DFT results

## RbSbS2 (P-1, No. 2), S vacancy, 2i position, fractional coordinates 0.33, 0.98, 0.37
r2SCAN+rVV10 with HSE06 band edges results
remark: further charges may be stable
number of unpaired spins in charge state +2: 0.00
number of unpaired spins in charge state +1: 1
number of unpaired spins in charge state 0: 0.00

## Pb2Se5 (P1, No. 1), (100)-oriented surface, 2 Se termination above Se, from the bulk band edges
HSE06 results
E_vac − E_VBM: 5.47 eV

## t-zirconia, substitutional Ru impurity at the Zr site, growth conditions most conducive to defect formation
r2SCAN with HSE06 band edges results
remark: further charges may be stable
formation energy at the VBM for charge state -4: 17.68 eV

## GaPSeS3 (P1), N on Se's site
r2SCAN with HSE06 band edges results
remark: further charges may be stable
zero-phonon line (ZPL) for electron capture at q = 0: 2.30 eV
relaxation energy E_rel (electron capture, initial charge 0): 0.64 eV
average phonon energy for electron capture in charge state 0: 53 meV
lower bound on the electron–phonon coupling strength (Huang–Rhys S) for electron capture at defect charge 0: 12.0
configuration-coordinate crossing-point barrier for electron capture by the 0 charge state: 1.08 eV
free-to-bound emission peak (radiative electron capture, initial q = 0): 1.66 eV